DFT results

Y3Ir7B2 (yttrium iridium boride) (space group R-3m) / r2SCAN / electrons per atom (filled shells, Y 4d) 2.1 / band centre from the Fermi level (filled shells, Y 4d) -2.78 eV / electrons per atom (filled shells, Ir 5d) 7.9 / band centre from the Fermi level (filled shells, Ir 5d) -3.13 eV / electrons per atom (filled shells, B 2p) 2.5 / band centre from the Fermi level (filled shells, B 2p) -4.96 eV
LiPdO2 (space group P-1) / r2SCAN / hole mass (at 6° from a) 0.75 m_e / hole mass (at 13° from [11−1]) 3.4 m_e / hole mass (at 12° from [1−1−1]) 5.1 m_e
Fe2PdPt3 intermetallic (space group Fddd) / r2SCAN / shear modulus 76.0 GPa / Young's modulus 204 GPa / Poisson ratio 0.34 / density 15.4 g/cm³ / hydrostatic bulk modulus 219 GPa / universal anisotropy index 0.63
Rb2SeBr4 (space group I4/mmm) / r2SCAN / r2SCAN gap without the coupling 2.03 eV